Calculated properties

Tungsten substituting for silicon (WSi) in 4H-silicon carbide (space group P6$_3$mc, no. 186) (4H polytype, charge 0, spin 1, on the quasi-cubic site of Si, about C3v symmetry, nucleus: C with 3 Si at 1.86 to 1.87 Å and 1 W at 2.02 Å, 2.02 Å from the atom with the most spin, mean of 3 alike) was studied in r2SCAN on HSE06 geometries (remark: in a test radical the isotropic part was over 25% off the all-electron value), where its ¹³C isotropic hyperfine parameter a$_{iso}$ equals -8.43 MHz and its b(¹³C) (where A∥ = a + 2b) equals 0.62 MHz.
The boron–vacancy pair (VC–BC) in C (carbon) (space group Fd$\bar{3}$m, no. 227) (charge 0, spin 1/2, about Cs symmetry, nucleus: C with 3 C at 1.49 to 1.51 Å, with the most spin, mean of 2 alike) was studied in r2SCAN on HSE06 geometries (remark: may be spin-contaminated; in a test radical the isotropic part was over 25% off the all-electron value), where its ¹³C isotropic hyperfine parameter a$_{iso}$ equals 223 MHz and its b(¹³C) (where A∥ = a + 2b) equals 55.7 MHz.